DFT results

Q: What does DFT (r2SCAN) give for BaRuO5 in R-3c?
A: The shear modulus G is 17.5 GPa, the modulus of elasticity in tension is 45.1 GPa, the Poisson's coefficient ν is 0.29, the mass per unit volume is 4.56 g/cc, the hydrostatic bulk modulus is 35.9 GPa and the universal anisotropy is 0.06.

Task: estimate the DFT (r2SCAN) result for La2Cu2SnGe in P-6m2.
Answer: Vzz(La) -1.43 ×10²¹ V/m², EFG asymmetry parameter η at the La site 0.00, modulus of the lanthanum nuclear quadrupole coupling e²Qq/h 7.14 MHz, highest ν_NQR(La) 1.53 MHz, Vzz(Sn) -1.38 ×10²¹ V/m² and EFG asymmetry parameter η at the Sn site 0.00